Computed values

hexagonal intermetallic UCuGa (space group P63/mmc) by DFT-HSE06 → net magnetic moment μ 1.0 μB/atom
cubic intermetallic MnRuNiGa (110) surface (space group F-43m), film thickness 4.1 Å by DFT-r2SCAN → net magnetic moment μ 1.0 μB/atom
hexagonal Y3MnAl3Ge2 (yttrium manganese aluminum germanide) (space group P-62m) by TM → net magnetic moment μ 0.2 μB/atom
tetragonal MgFeNi2C (magnesium iron nickel carbide) (space group P4/mmm) by DFT (LDA) → net magnetic moment μ 0.0 μB/atom
Ni5Cu2 (space group C2/m) by DFT-HSE06 → net magnetic moment μ 0.7 μB/atom
hexagonal intermetallic Ti2FeAl3 (10-10) surface (space group P63/mmc), film thickness 4.4 Å by DFT-HSE06 → net magnetic moment μ 0.8 μB/atom
orthorhombic EuFeO3 (europium iron oxide) (space group Pnma), (100)-oriented surface, film thickness 10.7 Å by HISS (remark: not the ground state; doubtful: the result may owe much to the strain of another method's geometry) → net magnetic moment μ 2.0 μB/atom
YMnPdSi2 (space group I-4m2), (100) surface, 6.0 Å film by DFT-PBEsol → net magnetic moment μ 0.6 μB/atom
cubic intermetallic USn3 (space group Pm-3m) by DFT-r2SCAN (remark: not the ground state; doubtful) → net magnetic moment μ 0.5 μB/atom
cubic NbRhSb (niobium rhodium antimonide) (space group F-43m), (110)-oriented surface, film thickness 4.3 Å by DFT-PBEsol → net magnetic moment μ 0.3 μB/atom
tetragonal Na3CoO2 (sodium cobalt oxide) (space group P42/mnm), (100)-oriented surface, film thickness 13.9 Å by DFT (LDA) → net magnetic moment μ 0.3 μB/atom
Zr3Mn3Ge2Si, thin (10-10)-oriented layer, ca. 11 Å thick, in the ordered crystal's own setting, outermost Ge sites occupied by Pb by DFT-PBEsol → net magnetic moment μ 0.7 μB/atom